Simulation summary

transition-state theory on HSE06-D3(BJ)//r²SCAN+rVV10 predicts that MoO2Cl2 adsorbed on a full inhibitor layer of (dimethylamino)trimethylsilane (bound by SiMe3(NMe2) + H* → SiC3H9* + C2H7N; 2.8 per nm²), less one molecule per cell, on hydroxylated wurtzite ZnO(0001), with 5.6 bridging OH per nm² (1.44 nm² cell) (remark: not checked against measurements; the polar slab has an unscreened field; with estimated vibrations) has an Arrhenius parameter E$_a$ of molecular desorption at 400 °C of 2.48 eV, a log10[k$_{des}$,mol (s⁻¹)] at 250 °C of -5.3, a log10[k$_{des}$,mol (s⁻¹)] at 400 °C of 0.0 and a log10[k$_{des}$,mol (s⁻¹)] at 550 °C of 3.4.